DFT results

rhombohedral Ti4Sc3N8 (No. 166), double counting: following, bands: r2scan, kelvin: 600, wavelength: 5000 / r2SCAN+DMFT at 600 K with no U on the anions, paramagnetic, from the conductivity under 0.5 eV / ħω_p (DMFT, σ(ω) integrated from 0 to 0.5 eV) 3.47 eV